Calculated properties

We ran DFT-PBEsol on the [011]-oriented step edge on the (100) face of Al (Fm3̄m) (non-reconstructed (7 1̄ 1) vicinal slab, 1 ML step height, 9.9 Å terrace width) and found that its decrease in step formation energy per step period upon structural relaxation is 27 meV, its total coordination deficit per step period relative to the terraces (r_cut = 3.41 Å) is 1, its period along the step edge is 2.84 Å and its step height is 2.01 Å.
We ran ωB97X-D3(BJ) on gaseous As(SiH3)3 (name: tris(silyl)arsine) and found that its Hirshfeld charge of the arsenic atom is -0.10 e and its Hirshfeld charge on each silyl ligand is 0.03 e.
When germanium incorporated on the nitrogen sublattice in alpha-GaN (charge +1, spin 1, about C3v symmetry, nucleus: Ge with 4 Ga at 2.26 to 2.35 Å, part of the defect and with the most spin) is calculated with DFT-HSE06, the nuclear quadrupole coupling constant C_Q of ⁷³Ge is 128 MHz, the EFG asymmetry parameter η is 0.00, the spin density integrated over the atom's Voronoi cell is 0.819 electrons, the integrated s spin density inside the atomic PAW sphere is 0.009 electrons, the p contribution to the site's PAW-sphere spin magnetisation is 0.548 electrons and the d contribution to the site's PAW-sphere spin magnetisation is 0.004 electrons.
We ran scalar-relativistic r²SCAN on a pair of neutral O and Hf atoms in vacuum (μ < 0 if Hf is δ−, lowest-energy electronic solution found) and found that its dipole moment μ at an interatomic distance of 0.2 Å is 1.28 D, its dipole moment μ at an interatomic distance of 0.25 Å is 1.35 D, its dipole moment μ at an interatomic distance of 0.3 Å is 0.99 D, its dipole moment μ at an interatomic distance of 0.35 Å is -0.31 D, its dipole moment μ at an interatomic distance of 0.4 Å is -1.07 D and its dipole moment μ at an interatomic distance of 0.45 Å is -0.67 D.
We ran transition-state theory on RPBE with r²SCAN+rVV10's prefactor on an Ir adatom on W(100) (remark: the same calculation in r2SCAN+rVV10 missed its lab check on barriers; the prefactor is assumed, and may be tenfold off) and found that its exchange rate per path with a surface atom at 25 °C is 1.8e-13 s⁻¹, its exchange rate per path with a surface atom at 100 °C is 1.9e-08 s⁻¹, its exchange rate per path with a surface atom at 250 °C is 0.010 s⁻¹ and its exchange rate per path with a surface atom at 400 °C is 16 s⁻¹.
We ran r²SCAN+rVV10 on a freestanding HfO₂ membrane with (010) faces and 6 cation layers, derived from the polar oIII polymorph (Pca2_1) (polar along c, each face carrying 2 HF per 26 Å² surface cell) (remark: not checked against measurements) and found that its mean bond distance for surface fluorine with 1 nearest-neighbour cation is 1.93 Å, its average Bader charge q(F) at surface sites with 1 nearest-neighbour cation is -0.71 e, its mean surface M–(μ_4-O) bond distance is 2.16 Å, its mean net Bader charge of surface O coordinated to 4 metal atoms is -1.34 e, its average metal–OH bond length of surface μ_2-OH is 2.13 Å and its average net charge from Bader analysis of surface OH attached to 2 metal centers is -0.65 e.
When the gas-phase protolysis Ru(C2H5)Cp(CO)2 + HI → Ru(C2H5)I(CO)2 + CpH is calculated with ωB97X-D3(BJ), the r(Ru–I) for the bond formed in the first product is 2.61 Å, the MBO of the newly formed Ru–I bond in product 1 is 0.91, the Ru Hirshfeld charge (first product) is 0.31 e, the d(H–C) of the new bond in the second product is 1.11 Å and the H-C Mayer BO (bond formed, product 2) is 0.92.
We ran DFT-PBEsol on β-Si3N4 (P63/m) and found that its d(Si–N) for the 4 closest N atoms is 1.74 Å and its longitudinal force constant Φ_L(Si–N) for the 4 N atoms nearest to Si is 15.6 eV/Å².
We ran TASK on an O-vacancy center near the interface of a nitrided SiO₂ gate dielectric on polar-oriented 4H-SiC (d = 3.0 Å into a-SiO₂ from interface #1, 4H-SiC(0001) (Si face)/SiO₂ (nitrided), site CN = 2 (Si)) (remark: one site in one model; a metastable level in HSE06; a lower state of another sort isn't counted; the same calculation in HSE06 missed its lab check) and found that its E_t − E_v (+2/+1), 4H-SiC is 0.91 eV.
When the recoil ejection of H from the surface of α-cristobalite SiO2(101) with 4.9 Si-H per nm² (outermost H coordinated to 1 Si of the surface, kicked straight out along the normal, lateral cell area 1.63 nm², 0 K) is calculated with r²SCAN molecular dynamics (remark: not checked against measurements), the threshold energy for recoil ejection is 4.40 eV and the threshold recoil energy normalized to the frozen-atom removal energy is 1.03.
When the electron-attachment-induced cleavage of vapor-phase AlH(SH) into neutral Al(SH) and the atomic hydrogen anion is calculated with PBE0-D3(BJ)//ωB97X-D3(BJ) (remark: not checked against measurements), the minimum energy thermochemically required for the reaction at 0 K is 1.24 eV.
When the Co(CH₂CHCH₂)(CO)₃ + H → Co(CO)₃ + CH₃CHCH₂ reaction with all species adsorbed on Co/Si-terminated CoSi(100) is calculated with harmonic transition-state theory on r²SCAN+rVV10//rev-vdW-DF2 (remark: the same calculation in rev-vdW-DF2 missed its lab check on barriers; the energy of spin polarization is rev-vdW-DF2's; the saddle is only one stage's, and another may be higher; DFT didn't follow the whole path; the slab's lower magnetic state isn't used), the log10 of the forward rate constant in site⁻¹ s⁻¹ at 200 °C and unit coverages is 3.7, the log10 of the forward rate constant in site⁻¹ s⁻¹ at 300 °C and unit coverages is 5.5 and the log10 of the forward rate constant in site⁻¹ s⁻¹ at 400 °C and unit coverages is 6.8.
When an O atom (bonded to 1 In, 1 Ga and 1 Zn; 3.11 Å from the defect) at an O vacancy holding one H (charge +1; as H on metal; the missing O was bonded to 1 In, 1 Ga and 2 Zn; nearest metals In at 2.0 Å, Zn at 2.3 Å, Zn at 2.4 Å, Ga at 2.7 Å and Zn at 3.5 Å) in amorphous oxide with a metal composition of In:Ga:Zn = 1:1:2 is calculated with LAK on r²SCAN geometries (remark: such values missed their lab check; a learned potential made the glass; includes a lasting rearrangement of the glass), the ¹⁷O NMR quadrupolar coupling parameter C_Q is 3.90 MHz.
When off-center O on Ir's site in IrAl (Pm-3m) is calculated with LAK + defect scattering theory (remark: not checked against measurements; spin-orbit coupling would change it), the Δρ_0/c in the dilute limit is 25.0 μΩ cm per at.%.
We ran PW6B95-D3(BJ)//ωB97X-D3(BJ) on the gas-phase formation of TaH(CH₃)₃Cl and SiH₃SiH₂Cl from Ta(CH₃)₃Cl₂ and Si₂H₆ via ligand exchange (remark: not checked against measurements; the saddle lies below the separated products) and found that its enthalpic barrier at 298 K from infinitely separated reactants along the singlet reaction path is 97.7 kJ mol⁻¹.
When a surface Ru atom (bonded to H, O and 9 Ru; 1.1 Å below the adsorbate-free surface's top heavy atom) beside the adsorbed product of the step Ru(EtCp)2 → C14H17Ru* + H* (Ru(EtCp)2 dissociates at a C-H bond of an ethyl's CH3) on (2×2)-O/Ru(0001) (0.25 ML, hcp hollow) (surface coverage 0.99 nm⁻²) is calculated with PBEsol ΔSCF on r²SCAN+rVV10 geometries (remark: its lab check passed, but had no case like this; the product may have lower forms), the Ru 3d5/2 core-level binding energy relative to E_F (calibrated against one experimental peak) is 279.97 eV and the Ru 3d5/2 BE shift from the substrate signal is -0.02 eV.
When MgNiGe (Pnma) is calculated with PBEsol + Boltzmann transport (remark: the same calculation in r2SCAN missed its lab check), the phonon-limited electrical resistivity along a at 673 K is 69.5 μΩ cm, the ρ_b(673 K), phonon-limited is 29.6 μΩ cm, the phonon-limited electrical resistivity along c at 673 K is 39.2 μΩ cm and the orientationally averaged phonon-limited resistivity at 673 K is 40.7 μΩ cm.
When the surface step MoCl₅* + Si* → MoCl₄* + SiCl* on the (321) face of molybdenum is calculated with optB88-vdW//rev-vdW-DF2 (remark: this method puts whole depositions too far uphill), the reaction energy with each species adsorbed separately is 0.15 eV.
When N segregated at the fcc Ir Σ5 (310)[001] symmetric tilt GB (interstitial, 1.07 solute atoms/nm²) is calculated with DFT-r2SCAN, the shortest nitrogen-iridium distance is 1.93 Å, the Q_Bader of solute N is -0.88 e and the dilation normal to the GB plane relative to the clean GB is 0.05 Å.
We ran r²SCAN on r²SCAN+rVV10 geometries on a surface Y atom (bonded to 5 O, and to N of the adsorbate; 1.1 Å below the adsorbate-free surface's top heavy atom) beside the adsorbed product of the step OH* + aniline → NHPh* + H2O on Y₂O₃(111) (bixbyite, hydroxylated, bridging OH: 3.1 nm⁻²) (surface coverage 0.52 nm⁻²) (remark: the product may have lower forms) and found that its net Bader charge of the yttrium atom in the ground state is 2.21 e and its Bader charge on Y in the core-hole state, including the charge of the hole is 2.52 e.
When an O atom (bonded to 4 Zn; 3.13 Å from the defect) at interstitial H (charge -1; as H on metal; nearest metals Zn at 1.7 Å, Zn at 1.7 Å, Zn at 2.6 Å, In at 3.0 Å and Zn at 3.1 Å) in amorphous indium-zinc oxide (1:3 In:Zn) is calculated with HSE06 on r²SCAN geometries (remark: such values missed their lab check; a learned potential made the glass; usually not the lowest form at this charge; includes a lasting rearrangement of the glass; the sign means little, as η is near 1), the ¹⁷O NMR quadrupolar coupling parameter C_Q is 2.70 MHz.
When a substitutional oxygen dopant in diamond cubic Si is calculated with r²SCAN with HSE06 band edges (remark: a further charge may be stable), the maximum stable charge state is 0.00 e and the q_min (lowest stable charge state) is -1 e.
When Ni at the Σ5 (310)[001] symmetric tilt grain boundary in fcc Cu (substituting for Cu, 2.47 solute atoms per nm²) is calculated with LAK + Landauer transport (remark: the same calculation in r2SCAN missed its lab check on pure metals' clean boundaries; the solute hardly binds there; the solute's site lies off the boundary plane), the solute-induced increase in specific grain boundary resistance is 0.042 fΩ m², the specific resistance is 0.199 fΩ m², the mean electron reflection probability is 18.5 % and the area-normalised Landauer conductance, G/A is 0.9303 ×10¹⁵ S/m².
We ran transition-state theory on optB88-vdW//r²SCAN+rVV10 (no better than guessing on published processes) on the initial uptake of dicarbonyl(methylcyclopentadienyl)(nitrosyl)molybdenum after the inhibitor (dimethylamino)trimethylsilane (100 Pa; a full layer wherever it stays) on uncovered W(110) vs. NH₂/NH-terminated amorphous Si₃N₄ (4.3 and 4.3 per nm² respectively) (precursor partial pressure 10 Pa) (remark: r2SCAN+rVV10 missed its lab check on sticking probabilities; first steps on ideal surfaces, not a film's selectivity; one patch of a glass that a learned potential made; the slab has a lower form; this approach missed its lab check on selectivity; uptake on W(110) is rough) and found that its log10(R_W(110)/R_Si₃N₄) for uptake at 150 °C is 2.6, its log10(R_W(110)/R_Si₃N₄) for uptake at 250 °C is 2.0 and its log10(R_W(110)/R_Si₃N₄) for uptake at 350 °C is 1.7.